First-principles data

| Formula | Space group | Functional | Energy of formation [eV per atom] |
|---|---|---|---|
| Ba3MgIr2 | Fd-3m, cubic | r²SCAN+rVV10 | -0.01 |